{"compound": "monoclinic GeSSe", "space_group": "P2_1/c", "method": "rVV10", "remark": "doubtful", "orientationally averaged effective hole mass (harmonic average) [m_e]": 0.632}